With CCSD(T)//ωB97X-D3(BJ), we obtain for the gas-phase ligand exchange Ti(CH3)F3 + Al(CH3)3 → Ti(CH3)2F2 + Al(CH3)2F (remark: not checked against measurements) a reaction enthalpy at 298 K of 0.4 kJ/mol.

With PW6B95-D3(BJ)//ωB97X-D3(BJ), we obtain for the gas-phase silylation VCl4 + SiHCl3 → V(SiCl3)Cl3 + HCl (remark: not checked against measurements) a reaction enthalpy at 298 K of 100.9 kJ/mol.

With PW6B95-D3(BJ)//ωB97X-D3(BJ), we obtain for the vapor-phase conversion of W(CH₃)₆ and BH₃ into WH(CH₃)₅ and BH₂CH₃ by exchange of ligands (remark: not checked against measurements) a reaction enthalpy at 298 K of -60.3 kJ/mol.

With PBE0-D3(BJ)//ωB97X-D3(BJ), we obtain for TiI₄ + SiF₂ → Ti(SiF₂I)I₃ (insertion, gas phase) (remark: the same calculation in ωB97M-V missed its lab check on transition metals' reaction enthalpies) a reaction enthalpy at 298 K of -71.8 kJ/mol.

Calculations on the vapor-phase conversion of IrCl(CO)₃ and SiH₂I₂ into IrI(CO)₃ and SiH₂ClI by exchange of ligands with r2SCAN-D4//ωB97X-D3(BJ) (remark: not checked against measurements) yield a reaction enthalpy at 298 K of -46.9 kJ/mol.

Calculations on the gas-phase ligand exchange Co(acac)2 + BCl₃ → Co(acac)Cl + BCl₂OC(CH₃)(CHC(CH₃)(O)) (acac: acetylacetonate) with ωB97M-V//ωB97X-D3(BJ) (remark: not checked against measurements) yield a reaction enthalpy at 298 K of -62.7 kJ/mol, a Gibbs energy of reaction at 100 °C and 1 bar of -67.5 kJ/mol, a Gibbs energy of reaction at 200 °C and 1 bar of -68.9 kJ/mol, a Gibbs energy of reaction at 300 °C and 1 bar of -70.2 kJ/mol and a Gibbs energy of reaction at 400 °C and 1 bar of -71.6 kJ/mol.

With PBE0-D3(BJ)//ωB97X-D3(BJ), we obtain for the gas-phase reaction Al(CH₃)₂Cl + CH₃CH₂OH → Al(CH₃CH₂O)(CH₃)₂ + HCl a reaction enthalpy at 298 K of 32.7 kJ/mol.

Calculations on the gas-phase insertion MoHCp(CO)3 + SiF2 → Mo(SiHF2)Cp(CO)3 with PW6B95-D3(BJ)//ωB97X-D3(BJ) (remark: the same calculation in ωB97M-V missed its lab check on transition metals' reaction enthalpies) yield a reaction enthalpy at 298 K of -187.5 kJ/mol.